| compound | case | theory | remark | initial-state In 1s core-level shift (CLS) from the mean In binding energy in the defect-free film [eV] | ΔE_B(In 1s, initial state) with respect to the same site in the defect-free cell [eV] |
|---|---|---|---|---|---|
| low-density non-crystalline InGaZnO₄ (mass density 5.24 g/cm³) | In atom (bonded to 6 O; 3.74 Å from the defect) at an O vacancy holding one H (charge -1; as H on metal; the missing O was bonded to 1 In, 1 Ga and 1 Zn; nearest metals In at 1.5 Å, Ga at 1.7 Å, Zn at 1.9 Å, Zn at 3.4 Å and Zn at 3.4 Å) | r2SCAN | not checked against measurements; a learned potential made the glass; metals trap two of the electrons, and in HSE06 such forms are almost never as stable as charge +1; without the cell's charged background, about 0.2 eV higher per unit of positive charge; with the core hole its sign may differ | -0.20 | -0.24 |